Simulation summary

Crystal, Space group, System, Method, Result
hcp Mg, P63/mmc, +1.5% biaxial strain in the (10-10) plane, DFT (PBE), mean density of states in a window of roughly ±0.2 eV centred on E_F 0.420 states/eV per atom; direction-averaged ω_p 7.932 eV; direction-averaged resistivity scaling figure of merit (ρ_0λ) 9.317 10⁻¹⁶ Ω m²; average in-plane stress (tensile positive) 0.551 GPa
TaNb₂, I4/mmm, -, WC, mean density of states in a window of roughly ±0.2 eV centred on E_F 1.324 states/eV per atom; average electron speed at the Fermi level 4.997 10⁵ m/s